Computed values

| crystal | symmetry | system | method | remark | result |
|---|---|---|---|---|---|
| infinite-layer SrFeO2 | P4/mmm | - | DFT-PBE | - | formation energy per atom -1.94 eV atom⁻¹ |
| Y2Pt2BiSb | R3m | - | PET-OMat-S (machine-learned potential) | - | incompressibility 94 GPa |
| Ti2CoNi3Si6 | Amm2 | uniaxially strained by +2% along [001] | DFT-PBEsol | - | calculated band gap 0.00 eV |
| Hg2SSe | P3m1 | - | DFT-r2SCAN | without LO-TO splitting | highest phonon wavenumber at q = 0 (without LO–TO splitting) 239 cm⁻¹ |